DFT results

We ran r2SCAN meta-GGA on CsNa2P (R3m) and found that its average electron effective mass is 0.15 mₑ.
We ran r2SCAN meta-GGA on scandium dioxide (ScO2) (C2/m) (+2.4% equibiaxial strain in (001)) (remark: doubtful: two programs disagree under PBEsol) and found that its total energy per atom referenced to zero strain is 10.97 meV atom⁻¹.
We ran HSE06 hybrid DFT on RuAuF6 (R-3) and found that its magnetic moment is 0.38 μB/atom.
When strontium aluminum niobate (Sr2AlNbO6) (Fm-3m) (under uniaxial strain of +1.2% in the [111] direction) is calculated with GLLB-SC (remark: doubtful), the direction-averaged hole mass m_h (harmonic mean) is 1.421 mₑ.